Simulation summary

| crystal | functional | adsorption energy of the last O atoms [eV] | mean O adsorption energy [eV] |
|---|---|---|---|
| O on Ni(111) exposed to 3 L O2 at 350 K | BEEF-vdW (VASP) | -2.17 | -2.19 |
| O on Co(0001) exposed to 30 L O2 at 400 K | BEEF-vdW (VASP, hop ceiling: 0.1) | -2.04 | -2.28 |